Calculated properties

compound & symmetry & functional & computed bandgap energy [eV] \\
\hline
orthorhombic potassium tetrafluorogallate & Cmcm & hybrid DFT (HSE06) & 7.96 \\
MnPtGeO6 & P-31c & hybrid DFT (HSE06) & 1.23 \\
tetragonal AlCo$_4$Mn$_3$ & I4/mmm & DFT (r2SCAN) & 0.00 \\
orthorhombic CuLuEuS$_3$ & Cmcm & hybrid DFT (HSE06) & 1.53 \\
orthorhombic Ti$_2$CeNaO$_6$ & Pmn2$_1$ & hybrid DFT (HSE06) & 1.93 \\
monoclinic TeSO$_4$ & C2/c & hybrid DFT (HSE06) & 3.69 \\
cubic MoCu$_6$O$_8$ & Pm$\bar{3}$ & hybrid DFT (HSE06) & 2.52 \\
BaGeSe2 & C2/c & hybrid DFT (HSE06) & 2.17 \\